Crystal & Space group & System & Functional & Remark & Substitution energy E$_{sub}$ [eV] \\
\hline
PdAl4Si & R-3m & Ge substituting for Al (4-fold site), 1 in 16 & PET-OMat-S (machine-learned potential) & - & 0.44 \\
AsGa$_{8}$P$_{7}$ & Fmm2, no. 42 & In on the Ga site (site 4 of 4), 1 of 24 replaced & PET-MAD-S 1.6 (machine-learned potential) & - & 0.42 \\
orthorhombic lanthanum orthotantalate & - & Cd on the Ta site, 1 of 4 replaced & SevenNet-l3i5 (machine-learned potential) & - & 11.56 \\
As$_{2}$GeTe$_{4}$ & R-3m, no. 166 & Cu on the Ge site, 1 of 4 replaced & SevenNet-0 (machine-learned potential) & doubtful: it includes the strain energy of another functional's geometry & 0.34 \\